{"compound": "CaAg2", "space_group": "P6/mmm", "method": "r²SCAN", "shortest Ag–Ag bond length [Å]": 2.73, "shortest Ca–Ag distance [Å]": 3.27}
{"compound": "Pd3Cu4Au2", "space_group": "C2/m", "method": "r²SCAN", "ε′(633 nm)": -9.1, "Im(ε) at 633 nm": 17}
{"compound": "Rb2ZnF5", "space_group": "P4/mmm", "method": "r²SCAN", "dE_g/dP [meV/GPa]": 29.5, "computed band gap volume deformation potential [eV]": -0.70, "computed slope of the minimum direct gap vs. ln(V/V0) [eV]": -0.70, "slope of ln(magnetic moment) vs. ln(volume)": 0.11, "B [GPa]": 23.8}
{"compound": "Pr3GdAl4O12", "space_group": "R32", "method": "r²SCAN", "m* of holes parallel to the (001) plane [m₀]": 2.1, "effective mass of holes in the c direction [m₀]": 1.9}
{"compound": "Ca3Al2As4", "space_group": "C2/c", "method": "r²SCAN", "main component Vzz of the EFG tensor at Al [×10²¹ V/m²]": 0.61, "η of the EFG at Al": 0.42, "abs(CQ) for Al [MHz]": 2.15, "highest pure quadrupole resonance frequency of aluminum [MHz]": 0.626}
{"compound": "HfTiSbP", "space_group": "P6_3mc", "method": "r²SCAN", "bulk modulus B0 [GPa]": 123}
{"compound": "Rb8Tl11", "space_group": "R-3c", "method": "r²SCAN", "shortest Tl–Tl bond length [Å]": 3.09, "shortest Rb–Tl distance [Å]": 3.71}
{"compound": "Ti2MnIr2AuAl2", "space_group": "P-4m2", "method": "r²SCAN", "Au 5d orbital occupancy per atom": 9.5, "centroid of the occupied Au 5d PDOS (EF = 0) [eV]": -6.10, "Al 3p orbital occupancy per atom": 2.5, "centroid of the occupied Al 3p PDOS (EF = 0) [eV]": -4.21}
{"compound": "Ti4GePN2", "space_group": "P-6m2", "method": "r²SCAN", "shortest Ti–N distance [Å]": 2.10, "shortest Ti–P distance [Å]": 2.48, "shortest Ti–Ge distance [Å]": 2.71}
{"compound": "Y2Ga3Al3(BO3)8", "space_group": "P1", "method": "r²SCAN", "effective mass mn* for electrons 10° away from [11−1] [m₀]": 1.2, "effective electron mass at 14° to the b* axis [m₀]": 2.5, "conduction-band effective mass 28° off the bc-plane normal [m₀]": 5.0}
{"compound": "aluminate sodalite Sr4Al6O12S", "method": "r²SCAN", "Pugh's ratio B/G": 2.73, "longitudinal elastic wave velocity (vl) [km s⁻¹]": 6.57, "transverse elastic wave velocity vt [km s⁻¹]": 3.26, "mean acoustic wave velocity [km s⁻¹]": 3.66, "T_Debye [K]": 421, "glass limit of κ_lat [W/m-K]": 1.1}
{"compound": "C12H14HgN6S2", "space_group": "P-1", "method": "r2SCAN+rVV10", "energy above hull (E_hull) [meV per atom]": 177, "cohesion energy [eV atom⁻¹]": 4.64, "ρ [g/cm³]": 2.25, "formation energy with SOC [eV atom⁻¹]": -0.046}